{"compound": "Ca3O6Si", "space_group": "C2/c, No. 15", "system": "(211) face", "method": "band alignment in G0W0 (on r²SCAN's bands)", "remark": "about 0.4 eV less on a face of like energy", "ionisation energy by G0W0 at the most stable face [eV]": 6.53, "electron affinity by G0W0 at the most stable face [eV]": -0.40}
{"compound": "OSn2Sr6", "space_group": "P21/c, No. 14", "system": "(010) face", "method": "r2SCAN", "surface energy [J/m2]": 0.49}
{"compound": "YCo4B", "space_group": "P6/mmm", "system": "(10-12) surface", "method": "r2SCAN", "work function [eV]": 4.19}
{"compound": "N3Nb2Ta", "space_group": "P-6, No. 174", "method": "r2SCAN", "density [g/cm³]": 9.91, "energy above competing phases [meV/atom]": -2, "cohesive energy [eV/atom]": 7.22, "states at Fermi level [per eV per atom]": 0.11}
{"compound": "Bi2C8NaTaZr8", "space_group": "R-3m, No. 166", "method": "r2SCAN", "density [g/cm³]": 7.88, "energy above competing phases [meV/atom]": 37, "cohesive energy [eV/atom]": 6.86, "states at Fermi level [per eV per atom]": 0.33}
{"compound": "N12Zr11", "space_group": "P-3m1, No. 164", "method": "r2SCAN", "net magnetic moment [μB/atom]": 0.00}
{"compound": "B2Pt5Sr2", "space_group": "P4/mmm, No. 123", "system": "(101) face", "method": "LDA", "surface energy [J/m2]": 1.23}
{"compound": "BO4Pa", "space_group": "P-1, No. 2", "method": "HSE06", "calculated band gap [eV]": 4.02}